## Sc₉Ni₅Ge₈ (No. 71), r2SCAN-relaxed structure, a < b < c
GGA-PBEsol results
Sharvin conductance per unit area through the (001) plane: 0.153 ×10¹⁵ S/m²
Sharvin conductance per unit area through the (100) plane: 0.415 ×10¹⁵ S/m²
Sharvin conductance per unit area through the (010) plane: 0.235 ×10¹⁵ S/m²
Sharvin conductance per unit area through the (110) plane: 0.391 ×10¹⁵ S/m²
Sharvin conductance per unit area through the (101) plane: 0.409 ×10¹⁵ S/m²
Sharvin conductance per unit area through the (011) plane: 0.229 ×10¹⁵ S/m²

## Na₂Tl (No. 20), r2SCAN cell and atomic positions, with b > c > a
LAK results
Sharvin conductance per unit area through the (001) plane: 0.0617 ×10¹⁵ S/m²
Sharvin conductance per unit area through the (100) plane: 0.0608 ×10¹⁵ S/m²
Sharvin conductance per unit area through the (010) plane: 0.0578 ×10¹⁵ S/m²
Sharvin conductance per unit area through the (110) plane: 0.0605 ×10¹⁵ S/m²
Sharvin conductance per unit area through the (101) plane: 0.0625 ×10¹⁵ S/m²
Sharvin conductance per unit area through the (011) plane: 0.0626 ×10¹⁵ S/m²

## LaPtSi₂ (No. 63), crystal structure from r2SCAN, cell edges c, a, b in order of increasing length
LAK results
Sharvin conductance per unit area through the (111) plane: 0.475 ×10¹⁵ S/m²

## Rh₂MoO₆ (No. 136), r2SCAN-optimized geometry
r²SCAN results
remark: it has a gap, or nearly one, in some functional, so may be no metal
Sharvin conductance per unit area through the (001) plane: 0.139 ×10¹⁵ S/m²
Sharvin conductance per unit area through the (100) plane: 0.108 ×10¹⁵ S/m²
Sharvin conductance per unit area through the (110) plane: 0.118 ×10¹⁵ S/m²
Sharvin conductance per unit area through the (101) plane: 0.117 ×10¹⁵ S/m²
Sharvin conductance per unit area through the (111) plane: 0.120 ×10¹⁵ S/m²

## AuGa₂ (No. 225)
TASK results
remark: not checked against measurements
Sharvin conductance per unit area through the (001) plane: 0.670 ×10¹⁵ S/m²
Sharvin conductance per unit area through the (110) plane: 0.668 ×10¹⁵ S/m²
Sharvin conductance per unit area through the (111) plane: 0.694 ×10¹⁵ S/m²
mean ballistic G/A, averaged over all planes: 0.677 ×10¹⁵ S/m²

## K₂SrIn₇ (No. 63), r2SCAN-relaxed structure, a < b < c
LAK results
Sharvin conductance per unit area through the (001) plane: 0.145 ×10¹⁵ S/m²
Sharvin conductance per unit area through the (100) plane: 0.199 ×10¹⁵ S/m²
Sharvin conductance per unit area through the (010) plane: 0.158 ×10¹⁵ S/m²
Sharvin conductance per unit area through the (110) plane: 0.194 ×10¹⁵ S/m²
Sharvin conductance per unit area through the (101) plane: 0.199 ×10¹⁵ S/m²
Sharvin conductance per unit area through the (011) plane: 0.164 ×10¹⁵ S/m²

## A15 Mo₃Al (No. 223), r2SCAN-optimized geometry
GGA-PBEsol results
Sharvin conductance per unit area through the (001) plane: 0.554 ×10¹⁵ S/m²
Sharvin conductance per unit area through the (110) plane: 0.488 ×10¹⁵ S/m²
Sharvin conductance per unit area through the (111) plane: 0.497 ×10¹⁵ S/m²

## RbCu₄S₃ (No. 123), r2SCAN-optimized geometry
r²SCAN results
Sharvin conductance per unit area through the (001) plane: 0.0902 ×10¹⁵ S/m²
Sharvin conductance per unit area through the (100) plane: 0.306 ×10¹⁵ S/m²
Sharvin conductance per unit area through the (110) plane: 0.288 ×10¹⁵ S/m²
Sharvin conductance per unit area through the (101) plane: 0.292 ×10¹⁵ S/m²
Sharvin conductance per unit area through the (111) plane: 0.282 ×10¹⁵ S/m²

## ZrCo2Si2 (I4/mmm)
LAK results
remark: not checked against measurements
Sharvin conductance per unit area through the (001) plane: 0.700 ×10¹⁵ S/m²
Sharvin conductance per unit area through the (100) plane: 0.485 ×10¹⁵ S/m²
Sharvin conductance per unit area through the (110) plane: 0.464 ×10¹⁵ S/m²
Sharvin conductance per unit area through the (101) plane: 0.517 ×10¹⁵ S/m²
Sharvin conductance per unit area through the (111) plane: 0.492 ×10¹⁵ S/m²
mean ballistic G/A, averaged over all planes: 0.562 ×10¹⁵ S/m²

## rock-salt YBi (No. 225), r2SCAN-optimized geometry
r²SCAN results
remark: without dispersion, so weakly bound layers or chains may lie too far apart
Sharvin conductance per unit area through the (001) plane: 0.0912 ×10¹⁵ S/m²
Sharvin conductance per unit area through the (110) plane: 0.0930 ×10¹⁵ S/m²
Sharvin conductance per unit area through the (111) plane: 0.0947 ×10¹⁵ S/m²

## orthorhombic RuB₂, r2SCAN cell and atomic positions, with b > c > a
LAK results
Sharvin conductance per unit area through the (111) plane: 0.360 ×10¹⁵ S/m²

## Heusler Pd₂ScAl (No. 225)
TASK results
remark: not checked against measurements; the lattice has imaginary phonons at 295 K in one or more functionals
Sharvin conductance per unit area through the (001) plane: 0.682 ×10¹⁵ S/m²
Sharvin conductance per unit area through the (110) plane: 0.785 ×10¹⁵ S/m²
Sharvin conductance per unit area through the (111) plane: 0.853 ×10¹⁵ S/m²
mean ballistic G/A, averaged over all planes: 0.780 ×10¹⁵ S/m²

## gamma′-Cu₃Al, cell chosen so that a < b
HSE results
remark: not checked against measurements
Sharvin conductance per unit area through the (111) plane: 0.990 ×10¹⁵ S/m²
mean ballistic G/A, averaged over all planes: 0.981 ×10¹⁵ S/m²

## ZrRhGe (No. 62), structure optimized with r2SCAN, axes chosen so that c > a > b
r²SCAN results
Sharvin conductance per unit area through the (001) plane: 0.466 ×10¹⁵ S/m²
Sharvin conductance per unit area through the (100) plane: 0.361 ×10¹⁵ S/m²
Sharvin conductance per unit area through the (010) plane: 0.463 ×10¹⁵ S/m²
Sharvin conductance per unit area through the (110) plane: 0.442 ×10¹⁵ S/m²
Sharvin conductance per unit area through the (101) plane: 0.417 ×10¹⁵ S/m²
Sharvin conductance per unit area through the (011) plane: 0.483 ×10¹⁵ S/m²

## Ni₃B (No. 62), crystal structure from r2SCAN, cell edges c, a, b in order of increasing length
HSE results
Sharvin conductance per unit area through the (111) plane: 0.710 ×10¹⁵ S/m²

## SrAuIn (Pnma), r2SCAN structure, axes b < a < c
HSE results
Sharvin conductance per unit area through the (001) plane: 0.288 ×10¹⁵ S/m²
Sharvin conductance per unit area through the (100) plane: 0.226 ×10¹⁵ S/m²
Sharvin conductance per unit area through the (010) plane: 0.302 ×10¹⁵ S/m²
Sharvin conductance per unit area through the (110) plane: 0.289 ×10¹⁵ S/m²
Sharvin conductance per unit area through the (101) plane: 0.263 ×10¹⁵ S/m²
Sharvin conductance per unit area through the (011) plane: 0.310 ×10¹⁵ S/m²

## B2 IrAl, r2SCAN-optimized geometry
GGA-PBEsol results
Sharvin conductance per unit area through the (001) plane: 0.343 ×10¹⁵ S/m²
Sharvin conductance per unit area through the (110) plane: 0.323 ×10¹⁵ S/m²
Sharvin conductance per unit area through the (111) plane: 0.326 ×10¹⁵ S/m²

## Y₃ReB₇ (No. 63), r2SCAN cell and atomic positions, with b > c > a
HSE results
Sharvin conductance per unit area through the (111) plane: 0.243 ×10¹⁵ S/m²

## RhTe (No. 194)
HSE results
remark: not checked against measurements
Sharvin conductance per unit area through the (0001) plane: 0.893 ×10¹⁵ S/m²
Sharvin conductance per unit area through the (101̄0) plane: 0.560 ×10¹⁵ S/m²
Sharvin conductance per unit area through the (112̄0) plane: 0.577 ×10¹⁵ S/m²
Sharvin conductance per unit area through the (101̄1) plane: 0.646 ×10¹⁵ S/m²
mean ballistic G/A, averaged over all planes: 0.666 ×10¹⁵ S/m²

## L10 TiGa (No. 123), r2SCAN-optimized geometry
r²SCAN+SOC results
Sharvin conductance per unit area through the (001) plane: 0.612 ×10¹⁵ S/m²
Sharvin conductance per unit area through the (100) plane: 0.763 ×10¹⁵ S/m²
Sharvin conductance per unit area through the (110) plane: 0.830 ×10¹⁵ S/m²
Sharvin conductance per unit area through the (101) plane: 0.745 ×10¹⁵ S/m²
Sharvin conductance per unit area through the (111) plane: 0.815 ×10¹⁵ S/m²

## MoCo₂B₄ (No. 71), r2SCAN-relaxed structure, a < b < c
r²SCAN+SOC results
Sharvin conductance per unit area through the (111) plane: 0.570 ×10¹⁵ S/m²

## HfIrSn (No. 189), r2SCAN-optimized geometry
LAK results
Sharvin conductance per unit area through the (0001) plane: 0.399 ×10¹⁵ S/m²
Sharvin conductance per unit area through the (101̄0) plane: 0.0514 ×10¹⁵ S/m²
Sharvin conductance per unit area through the (112̄0) plane: 0.0515 ×10¹⁵ S/m²
Sharvin conductance per unit area through the (101̄1) plane: 0.345 ×10¹⁵ S/m²

## Ca₂Ni₁₂As₇ (No. 174), r2SCAN-optimized geometry
r²SCAN results
Sharvin conductance per unit area through the (0001) plane: 0.606 ×10¹⁵ S/m²
Sharvin conductance per unit area through the (101̄0) plane: 0.310 ×10¹⁵ S/m²
Sharvin conductance per unit area through the (112̄0) plane: 0.306 ×10¹⁵ S/m²
Sharvin conductance per unit area through the (101̄1) plane: 0.564 ×10¹⁵ S/m²

## Al₂NiSc (No. 63)
r²SCAN results
remark: not checked against measurements
Sharvin conductance per unit area through the (111) plane: 0.521 ×10¹⁵ S/m²
mean ballistic G/A, averaged over all planes: 0.471 ×10¹⁵ S/m²

## Zr₃Ga₅ (No. 63), structure optimized with r2SCAN, axes chosen so that c > a > b
HSE results
Sharvin conductance per unit area through the (001) plane: 0.341 ×10¹⁵ S/m²
Sharvin conductance per unit area through the (100) plane: 0.304 ×10¹⁵ S/m²
Sharvin conductance per unit area through the (010) plane: 0.303 ×10¹⁵ S/m²
Sharvin conductance per unit area through the (110) plane: 0.305 ×10¹⁵ S/m²
Sharvin conductance per unit area through the (101) plane: 0.327 ×10¹⁵ S/m²
Sharvin conductance per unit area through the (011) plane: 0.326 ×10¹⁵ S/m²

## Heusler Rh₂CuSn (No. 225)
r²SCAN+SOC results
remark: not checked against measurements
Sharvin conductance per unit area through the (001) plane: 0.580 ×10¹⁵ S/m²
Sharvin conductance per unit area through the (110) plane: 0.531 ×10¹⁵ S/m²
Sharvin conductance per unit area through the (111) plane: 0.550 ×10¹⁵ S/m²
mean ballistic G/A, averaged over all planes: 0.551 ×10¹⁵ S/m²

## Y₃Cu₄Ge₄ (No. 71), r2SCAN-relaxed structure, a < b < c
HSE results
Sharvin conductance per unit area through the (001) plane: 0.186 ×10¹⁵ S/m²
Sharvin conductance per unit area through the (100) plane: 0.291 ×10¹⁵ S/m²
Sharvin conductance per unit area through the (010) plane: 0.215 ×10¹⁵ S/m²
Sharvin conductance per unit area through the (110) plane: 0.288 ×10¹⁵ S/m²
Sharvin conductance per unit area through the (101) plane: 0.289 ×10¹⁵ S/m²
Sharvin conductance per unit area through the (011) plane: 0.221 ×10¹⁵ S/m²

## FeB-type HfSi
r²SCAN+SOC results
remark: not checked against measurements
Sharvin conductance per unit area through the (111) plane: 0.192 ×10¹⁵ S/m²
mean ballistic G/A, averaged over all planes: 0.187 ×10¹⁵ S/m²

## LuRh₃C (No. 221), r2SCAN-optimized geometry
r²SCAN results
Sharvin conductance per unit area through the (001) plane: 0.0776 ×10¹⁵ S/m²
Sharvin conductance per unit area through the (110) plane: 0.0685 ×10¹⁵ S/m²
Sharvin conductance per unit area through the (111) plane: 0.0686 ×10¹⁵ S/m²

## AlB2-type TaB2 (P6/mmm)
RPBE results
remark: not checked against measurements
Sharvin conductance per unit area through the (0001) plane: 1.29 ×10¹⁵ S/m²
Sharvin conductance per unit area through the (101̄0) plane: 1.27 ×10¹⁵ S/m²
Sharvin conductance per unit area through the (112̄0) plane: 1.28 ×10¹⁵ S/m²
Sharvin conductance per unit area through the (101̄1) plane: 1.27 ×10¹⁵ S/m²
mean ballistic G/A, averaged over all planes: 1.28 ×10¹⁵ S/m²

## Mo₅Ge₃ (No. 140), r2SCAN-optimized geometry
HSE results
Sharvin conductance per unit area through the (001) plane: 0.460 ×10¹⁵ S/m²
Sharvin conductance per unit area through the (100) plane: 0.404 ×10¹⁵ S/m²
Sharvin conductance per unit area through the (110) plane: 0.377 ×10¹⁵ S/m²
Sharvin conductance per unit area through the (101) plane: 0.444 ×10¹⁵ S/m²
Sharvin conductance per unit area through the (111) plane: 0.438 ×10¹⁵ S/m²

## Pt₇Cu (No. 225)
TASK results
remark: not checked against measurements
Sharvin conductance per unit area through the (001) plane: 1.49 ×10¹⁵ S/m²
Sharvin conductance per unit area through the (110) plane: 1.48 ×10¹⁵ S/m²
Sharvin conductance per unit area through the (111) plane: 1.40 ×10¹⁵ S/m²
mean ballistic G/A, averaged over all planes: 1.49 ×10¹⁵ S/m²